## SiGe in P3m1
Tersoff (force field) results
cell volume per atom: 21.3 Å^3/atom

## Li6CS in P-6m2
DFT (PBEsol) results
cell volume per atom: 11.9 Å^3/atom

## CsCl-type AuLi in Pm-3m
DFT (PBE) results
cell volume per atom: 15.5 Å^3/atom

## In2GaAlAs4 in Pmm2, +1.5% biaxial strain in the (100) plane
PET-OMat-S (machine-learned potential) results
cell volume per atom: 27.1 Å^3/atom

## NbTiN<sub>2</sub> in P4/mmm, biaxially strained by -1% in the (100) plane
DFT (PBEsol) results
cell volume per atom: 9.8 Å^3/atom

## MoSnSe<sub>4</sub> in P2/m
DFT-LDA results
cell volume per atom: 22.2 Å^3/atom

## Cu<sub>2</sub>Al<sub>2</sub>S<sub>3</sub>Se in C2
PET-OMat-S (machine-learned potential) results
cell volume per atom: 19.5 Å^3/atom

## MnPS3 in C2/m
LDA+U results
cell volume per atom: 19.4 Å^3/atom